| formula | system | method | remark | result |
|---|---|---|---|---|
| Si–O bond-breaking reaction in aqueous HF2⁻ etching of strained SiO2, modeled at Si(OH)2-O in the ring cluster Si(OH)2O(SiH2O) | explicit solvation by 3 further H2O, 1 mol dm⁻³ etchant, by an associative mechanism | ωB97M-V/C-PCM//B3LYP-D4 | this method missed its lab check | Δ‡G at 25 °C (greatest increase from the reactants or any preceding local minimum) 21.1 kJ mol⁻¹; log10 of the Eyring rate constant per bond (s⁻¹) at 25 °C and 1 M etchant 9.1 |
| aqueous cleavage of the Si-N bond of Si(NH2)2F-NHSiH3 (a cluster model of silicon nitride) by HO2⁻ (keeping its O-O bond) | explicit solvation by 3 further H2O, 1 mol dm⁻³ etchant, by an associative mechanism | LC-ωPBE-D3(BJ)/SMD//B3LYP-D4 | this method missed its lab check; probably overstates the barrier, as another protonated group would leave first; ωB97M-V's Si-N barriers are far below those from measured etch rates | overall free-energy barrier ΔG‡ (25 °C, largest climb from the reactants or any earlier minimum, even an off-pathway one) 51.9 kJ mol⁻¹; log10 of the Eyring rate constant per bond (s⁻¹) at 25 °C and 1 M etchant 3.7 |
| aqueous oxidation of the Si-H bond of Si(OSiH3)(SiH3)(OH)-H (a cluster model of silicon with oxygen) by H2O2 | with 3 more explicit water molecules and 1 mol dm⁻³ etchant, oxidation in more than one step, not the most favourable route found | r²SCAN-D4/SMD//B3LYP-D4 | this method missed its lab check | Δ‡G at 25 °C (greatest increase from the reactants or any preceding local minimum) 66.3 kJ mol⁻¹ |
| Si–N bond scission by NH4⁺/HF2⁻ in water for the Si(NHSiH3)2F-NHSiH3 cluster model of silicon nitride | 3 additional explicit water molecules, 1 M preassociated etchant, associative pathway | PBE0-D3(BJ)/SMD//B3LYP-D4 | this method missed its lab check; ωB97M-V's Si-N barriers are far below those from measured etch rates | Δ‡G at 25 °C (greatest increase from the reactants or any preceding local minimum) 50.8 kJ mol⁻¹; log10 of the Eyring rate constant per bond (s⁻¹) at 25 °C and 1 M preassociated etchant 3.9 |
| the aqueous cleavage of the Si-N bond of Si(CH3)(NH2)2-NHSiH3 (a cluster model of SiCN) by OH⁻ | 3 further explicit waters, etchant at 1 mol/L, associative path | ωB97M-V/SMD//B3LYP-D4 | this method missed its lab check; ωB97M-V's Si-N barriers are far below those from measured etch rates | Δ‡G at 25 °C (greatest increase from the reactants or any preceding local minimum) 73.7 kJ mol⁻¹; log10 of the Eyring rate constant per bond (s⁻¹) at 25 °C and 1 M etchant -0.1; log_10 of the second-order transition-state theory rate constant per bond in M⁻¹ s⁻¹ (25 °C, dilute limit) -0.1 |
| aqueous cleavage of the Si-B bond of Si(OH)3-BH3⁻ (a cluster model of boron-doped silicon) by HF2⁻ | 3 additional explicit water molecules, 1 M etchant, direct pathway without adduct formation | r²SCAN-D4/SMD//B3LYP-D4 | this method missed its lab check; continuum solvation is poor at so high a charge | Δ‡G at 25 °C (greatest increase from the reactants or any preceding local minimum) 79.3 kJ mol⁻¹; log10 of the Eyring rate constant per bond (s⁻¹) at 25 °C and 1 M etchant -1.1 |
| aqueous cleavage of the Si-H bond of SiH(SiH3)2-H (a cluster model of silicon) by HF2⁻ with NH4⁺ | 3 additional explicit water molecules, 1 M preassociated etchant, associative pathway | PBE0-D3(BJ)/SMD//B3LYP-D4 | this method missed its lab check | Δ‡G at 25 °C (greatest increase from the reactants or any preceding local minimum) 83.1 kJ mol⁻¹; log10 of the Eyring rate constant per bond (s⁻¹) at 25 °C and 1 M preassociated etchant -1.8 |
| aqueous Si(OH)3-OSi(OH)3 + OH⁻ reaction (Si–O cleavage, SiO2 cluster model) | 3 added explicit waters, c(etchant) = 1 mol/L, associative path instead of the lowest path located | ωB97M-V/SMD//B3LYP-D4 | this method missed its lab check | Δ‡G at 25 °C (greatest increase from the reactants or any preceding local minimum) 53.8 kJ mol⁻¹ |